{"formula": "monoclinic UV₂O₆", "sg": "C2/m", "xc": "GGA-PBEsol", "net moment [μB per atom]": 0.44}
{"formula": "EuHg", "sg": "Pm-3m", "case": "(110) surface, 10.7 Å film", "xc": "r²SCAN", "net moment [μB per atom]": 3.65}
{"formula": "tetragonal TiV₃Mo₈", "sg": "P4̄m2", "xc": "vdW-DF", "net moment [μB per atom]": 0.14}
{"formula": "trigonal chromium selenide bromide", "sg": "P3m1", "case": "free-standing 2D crystal, 1 ML", "xc": "HSEsol", "net moment [μB per atom]": 1.00}
{"formula": "Zr2TiVTe8", "sg": "C2/m", "xc": "LDA", "net moment [μB per atom]": 0.11}
{"formula": "orthorhombic CuFeCoSnGe", "sg": "Pmma", "xc": "AM05", "net moment [μB per atom]": 0.25}
{"formula": "tetragonal Mn₆AlGa", "sg": "P4/mmm", "xc": "WC", "net moment [μB per atom]": 0.72}
{"formula": "orthorhombic CoPt₂", "sg": "Cmcm", "xc": "r2SCAN-L", "net moment [μB per atom]": 0.84}
{"formula": "cubic DyAl₃", "sg": "Pm3̄m", "xc": "PBEsol+U", "net moment [μB per atom]": 1.16}
{"formula": "monoclinic Pd₂Ni", "sg": "C2/m", "case": "(1 0 0)-oriented surface, slab thickness = 9.8 Å", "xc": "r²SCAN", "net moment [μB per atom]": 0.51}
{"formula": "Cs2MoOCl5", "sg": "I4mm", "case": "(100) surface, 10.7 Å film", "xc": "GGA-PBEsol", "net moment [μB per atom]": 0.11}
{"formula": "Co₅Pt₆Cu", "case": "(010)-oriented film, film thickness ca. 11 Å, Miller indices {110} in the underlying tetragonal lattice, Ni substitution at the outermost Co positions", "xc": "HSE06", "remark": "doubtful: the cells may be in different spin or electronic states, so their differences needn't come from the stated change", "net moment [μB per atom]": 0.89}
{"formula": "ZrAu₂", "case": "(100)-oriented film, t ≈ 7 Å, outermost Au atoms replaced with Cu", "xc": "r²SCAN", "net moment [μB per atom]": 0.19}
{"formula": "Fe₂Ge", "case": "(110)-oriented film, thickness: approx. 11 Å", "xc": "LDA", "net moment [μB per atom]": 1.48}
{"formula": "trigonal Nb₂VS₆", "sg": "P3̄1m", "xc": "HSE06+D3(BJ)", "net moment [μB per atom]": 0.25}
{"formula": "tetragonal RhCo", "sg": "P4/mmm", "case": "(1 0 1)-oriented surface, slab thickness = 10.5 Å", "xc": "GGA-PBEsol", "net moment [μB per atom]": 1.06}
{"formula": "trigonal MnFeCoNi", "sg": "P3m1", "case": "(112̄0)-oriented surface, slab thickness = 6.1 Å", "xc": "r²SCAN", "net moment [μB per atom]": 2.40}
{"formula": "FePtCu2", "sg": "P4mm", "xc": "v2-sregTM", "net moment [μB per atom]": 0.77}
{"formula": "rhombohedral WCo", "sg": "R3̄m", "case": "(101̄0)-oriented surface, slab thickness = 4.6 Å", "xc": "HSE06", "net moment [μB per atom]": 0.73}
{"formula": "orthorhombic HfCo₆Ga₅", "sg": "Cmmm", "case": "(0 1 0)-oriented surface, slab thickness = 6.1 Å", "xc": "GGA-PBEsol", "net moment [μB per atom]": 0.11}
{"formula": "CuFeSb", "case": "(112̄0)-oriented film, t ≈ 8 Å, outermost Cu atoms replaced with Ag", "xc": "GGA-PBEsol", "net moment [μB per atom]": 0.73}
{"formula": "tetragonal RuRh₂Co", "sg": "P4/mmm", "xc": "PBEsol+SOC", "net moment [μB per atom]": 0.47}
{"formula": "EuCa6", "sg": "R-3", "xc": "LDA (VWN)", "net moment [μB per atom]": 1.07}
{"formula": "monoclinic MnIrCl₆", "sg": "C2", "xc": "LDA", "net moment [μB per atom]": 0.50}
{"formula": "monoclinic FePd₄Co₄", "sg": "C2/m", "xc": "GGA-PBEsol", "net moment [μB per atom]": 1.30}
{"formula": "BaMo2O6", "sg": "P-31m", "xc": "HSE06", "net moment [μB per atom]": 0.22}
{"formula": "inverse trirutile Cr₂WO₆", "sg": "P4₂/mnm", "case": "(1 0 0)-oriented surface, slab thickness = 6.8 Å", "xc": "r²SCAN", "remark": "not the ground state", "net moment [μB per atom]": 0.67}
{"formula": "rhombohedral IrCo₂NiGa₄", "sg": "R3̄m", "case": "(101̄0)-oriented surface, slab thickness = 3.6 Å", "xc": "HSE06", "net moment [μB per atom]": 0.48}
{"formula": "Pt10NiPd", "sg": "Cm", "xc": "GGA-PBEsol", "net moment [μB per atom]": 0.19}
{"formula": "Rh2CoAl3", "sg": "P4/mmm", "case": "(110) surface, 8.3 Å film", "xc": "r²SCAN", "net moment [μB per atom]": 0.09}
{"formula": "hexagonal Ru₃Co", "sg": "P6₃/mmc", "case": "(101̄0)-oriented surface, slab thickness = 9.1 Å", "xc": "GGA-PBEsol", "net moment [μB per atom]": 0.20}
{"formula": "orthorhombic Fr₂Ni₃S₄", "sg": "Fmmm", "case": "(1 1 0)-oriented surface, slab thickness = 10.1 Å", "xc": "GGA-PBEsol", "net moment [μB per atom]": 0.11}